DFT results

compound; space group; system; functional; specific surface energy [J/m2]
trigonal RbCu3O2; P-3m1; (0001) surface plane; r2SCAN meta-GGA; 0.29
monoclinic NaCa2OsO6; P21/c; (010) surface plane; r2SCAN meta-GGA; 0.81